crystal	space group	system	method	result
Nb5TiC6	C2/m	(010) surface, 14.1 Å film	r2SCAN	average nearest-neighbour interatomic distance 2.171 Å; distance between the top and bottom atomic planes of the slab 12.54 Å; minimum distance between any two atoms 2.080 Å
AlGeLaO₅	C2/c	H_O (3-fold site), 1 in 20	r2SCAN	substitution energy 6.48 eV